{"formula": "V_Ga near the HfO₂/(0001)-oriented GaN interface", "case": "GaN side of interface 1, the Ga-face (0001) of GaN facing HfO₂, 6.1 Å in, 4 N neighbours", "xc": "DFT-HSE06", "remark": "one site in one model; a metastable level; the defect moves or rebonds away from this site; this method missed its lab check; includes rebonding", "ET,vert(+3→+2) − EV(GaN) [eV]": 2.60, "reorganization energy in the final charge state, q = +3 → +2 [eV]": 1.37, "ET,vert(+2→+3) − EV(GaN) [eV]": -0.18, "reorganization energy in the final charge state, q = +2 → +3 [eV]": 1.40, "configuration-coordinate difference ΔQ between the +3 and +2 charge states [amu^½ Å]": 18.3}
{"formula": "H_i near the Si₃N₄/GaN interface, both polar faces of GaN", "case": "depth 4.9 Å in GaN from interface 2 (N-polar (0001̄) GaN/Si₃N₄), q = +1: bonded to 1 N, q = -1: bonded to 3 Ga", "xc": "DFT-HSE06", "remark": "one site in one model; a metastable level; this method missed its lab check", "ET,vert(0→-1) − EV(GaN) [eV]": 3.09, "reorganization energy in the final charge state, q = 0 → -1 [eV]": 1.08, "ET,vert(-1→0) − EV(GaN) [eV]": 1.12, "reorganization energy in the final charge state, q = -1 → 0 [eV]": 0.88, "configuration-coordinate difference ΔQ between the 0 and -1 charge states [amu^½ Å]": 2.2}
{"formula": "interstitial H near the interface of pseudomorphic Al0.5Ga0.5N on GaN(0001)", "case": "5.3 Å into the GaN from interface 1, the Ga face, (0001), of GaN against Al0.5Ga0.5N, bonded to 1 N at charge +1, bonded to 3 Ga at charge -1", "xc": "DFT-HSE06", "remark": "one site in one model; a metastable level; this method missed its lab check", "ET,vert(0→-1) − EV(GaN) [eV]": 3.09}